DFT results

According to DFT (r2SCAN), InAg2Ca in P4/mmm (remark: doubtful) has an average Fermi velocity of 7.889 10⁵ m/s.

At the SG4 level, GaIn3P2Sb2 in R3m (+1.2% (0001) biaxial strain) shows a theoretical energy band gap of 0.00 eV.

At the Stillinger-Weber (force field) level, Cd2Zn3SSe4 in R3m shows an elastic constant C44 of 27.67 GPa, a Voigt-Reuss-Hill Poisson ratio ν_VRH of 0.283, a polycrystalline longitudinal elastic wave velocity vl of 4.503 km s⁻¹, a shear sound speed (polycrystalline) of 2.476 km s⁻¹ and an elastic Debye temperature θD of 284.4 K.

At the DFT (PBEsol) level, AlGa2Sc2N5 in R3m shows a hole eff. mass (directional harmonic avg.) of 0.748 mₑ.

At the PET-MAD-S 1.6 (machine-learned potential) level, AlLaSe2 in P2_1 shows a lowest ω_opt(Γ) (< 0 if imaginary) of 75.41 1/cm.

According to DFT (PBEsol), Ru4La2SiGe3N2 in Amm2 has a volume per atom of 16.8 Å^3/atom.

According to DFT (PBEsol), AuPtW in P4/nmm has a bulk elastic modulus of 243 GPa.

At the HSEsol level, In6WO12 in R-3 shows a theoretical smallest direct gap of 3.832 eV.

According to hybrid DFT (HSE06), GaInLa in P3m1 (remark: without LO-TO splitting) has a highest-frequency Γ mode without LO–TO splitting of 215 1/cm.

According to HISS+SOC, bcc Ta (+2.4% uniaxial deformation along [111], cell otherwise fixed) has a theoretical energy band gap of 0.00 eV. In the lab, unstrained Ta (Im-3m) shows a band gap of 0 eV (a metal, no gap).

At the hybrid DFT (HSE06) level, ScInS2 in P63/mmc (remark: without LO-TO splitting) shows a highest-frequency Γ mode without LO–TO splitting of 377 1/cm.

At the DFT (PBEsol) level, InTiLa2O6 in R-3 shows an elastic constant C44 of 45.98 GPa, a largest local spin magnetic moment μ_spin of 0.573 μ_B, a Voigt-Reuss-Hill Poisson ratio ν_VRH of 0.358, a polycrystalline longitudinal elastic wave velocity vl of 5.730 km s⁻¹, a shear sound speed (polycrystalline) of 2.696 km s⁻¹ and an elastic Debye temperature θD of 384.3 K.

At the DFT (r2SCAN) level, AgSb3S6 in C2/m shows a lowest ω_opt(Γ) (< 0 if imaginary) of 40.65 1/cm.

At the G0W0+BSE level, GaAl3N4 in R3m (at 8 GPa) shows a refractive index n at 589 nm with electron-hole interaction of 2.208.

At the hybrid DFT (HSE06) level, AuRuHfMg in F-43m shows a density of states within about 0.2 eV of the Fermi energy of 0.471 states/eV per atom, an average Fermi velocity of 6.466 10⁵ m/s, an elastic constant C11 of 126.5 GPa, an elastic constant C12 of 166.3 GPa and an elastic constant C44 of 76.84 GPa.

According to DFT (PBEsol), VCsSSe2 in P-1 has a magnetization M of 0.10 μ_B/atom.